Simulation summary

HSE06@PBE gives the (100) surface plane of ordered Si₀.₅Ge₀.₅O₂ in Cmmm, No. 65 (slab thickness = 9.2 Å) a calculated bandgap of 4.2 eV.
r2SCAN meta-GGA predicts that NaGa₄ in I4/mmm, No. 139 has an enthalpy of formation of -0.2 eV/atom.
r²SCAN+D3(BJ) gives WSeTe in R3m an enthalpy of formation of -0.3 eV/atom.
rVV10 predicts that Sc replacing Mo (Sc_Mo) in MoPtTe₄ in P6̄m2, No. 187 (1 out of 4) has a density of states within about 0.4 eV of the Fermi energy of 0.605 states/eV per atom.
HSEsol gives a 2D sheet of ordered W₀.₅Mo₀.₅Te₂ a calculated bandgap of 1.5 eV.
CHGNet 0.3.0 (machine-learned potential) gives the (100) surface plane of marcasite-type ruthenium diphosphide (slab thickness = 12.8 Å) an E_surf of 1.1 J m⁻².
DFT (PBE) predicts that Na₂NiF₆ in Fm3̄m, No. 225 has a V/N of 13 Å^3/atom.
DFT (PBE) gives Ta₃Mo₃C₄Si₂ in P3̄m1, No. 164 a lattice constant a of 3.131 Å and a cell length c of 17.68 Å.
DFT (PBE) gives LiI₃O₈ in P4̄, No. 81 a crystallographic density Dx of 4.558 g/cm3, a mean nearest-neighbor separation of 1.885 Å, a lattice constant a of 7.949 Å, a cell length c of 5.946 Å and a mean bond length at the Li site for 4-fold coordination of 2.199 Å.
PW91 gives Zn replacing Al (Zn_Al) (site 2 of 4) in GaAl₂P₃ in P1, No. 1 (1 out of 8) (remark: doubtful: it includes the strain energy of another functional's geometry) a substitutional energy of 1.5 eV.
HSEsol predicts that the (112̄0) surface plane of SnSi₅ in P3m1, No. 156 (film thickness: 4.0 Å, termination: H) has a calculated minimum direct band gap of 2.739 eV.
r²SCAN+D3(BJ) gives a 2D sheet of Sb₂SSeTe in Pm, No. 6 (3-layer) (remark: doubtful) an electron affinity (EA) of 4.4 eV.
DFT (PBE) predicts that a (101) thin film of HfO₂ (hafnium oxide) (about 9 Å thick, with selenium in place of the outermost oxygen) has an ionization potential of 5.9 eV.
PBEsol+D3(BJ) gives a 2D sheet of beta-tellurium dioxide in Pbca, No. 61 (2-layer) an ionization potential of 5.5 eV.
HSEsol predicts that the (11-20) surface of Y2ScInN4 in R-3m (5.0 Å film) has a calculated minimum direct band gap of 1.103 eV.
DFT (PBEsol) predicts that the (010) surface plane of Ga₂AsN in Cm, No. 8 (slab thickness = 10.7 Å) has a mean nearest-neighbor separation of 2.047 Å, a vertical distance between the film's topmost and bottommost nuclei of 10.18 Å and a shortest nearest-neighbor distance of 1.853 Å.